First-principles data

According to SevenNet-l3i5+D3(BJ) (machine-learned potential), tetragonal Ba2ZrSnO6 (P4/mmm) has an elastic tensor component C44 of 85.82 GPa, a Poisson's ratio from the Hill-averaged bulk and shear moduli of 0.244, a polycrystalline P-wave velocity of 6.494 km s⁻¹, a transverse wave speed cT in a polycrystalline solid of 3.778 km s⁻¹ and a Debye characteristic temperature from elastic data of 508.4 K.
According to GW (G0W0@PBE), monoclinic SnGeS4 (P2/m) has a computed band-gap energy of 1.53 eV.